When Y on Hf's site in HfO2 [Pca21] (charge +1, spin 1, about C1 symmetry, nucleus: Hf with 7 O at 2.05 to 2.21 Å, 4.2 Å from the atom with the most spin) is calculated with DD-PBE0 on HSE06 geometries (remark: a lower, rearranged state exists; the defect's images may have set the spin's place; the electron may be partly the host's own; the isotropic part lacks core polarization), the ¹⁷⁷Hf Fermi contact hyperfine interaction is -10.9 MHz and the dipolar ¹⁷⁷Hf hyperfine coupling constant T (A∥ = a_iso + 2T) is 0.34 MHz.